DFT results

When gaseous Co(Me-amd)(C2H5) (Me-amd: N,N'-dimethylacetamidinate) is calculated with ωB97M-V//ωB97X-D3(BJ) (remark: a ground state's spin is unsure), the spin multiplicity M of the ground electronic state is 4.

When gaseous V(CH3NCH2)(N(CH3)2)3 is calculated with ωB97M-V//ωB97X-D3(BJ) (remark: a ground state's spin is unsure), the spin multiplicity M of the ground electronic state is 3.

When gaseous W(SiHBrCl)Br4 is calculated with ωB97M-V//ωB97X-D3(BJ), the spin multiplicity M of the ground electronic state is 2.

When gaseous CoF(iPr-amd)⁺ (cation of: (N,N'-diisopropylacetamidinato)fluorocobalt) is calculated with ωB97M-V//ωB97X-D3(BJ) (remark: a ground state's spin is unsure), the spin multiplicity of the lowest electronic state is 5.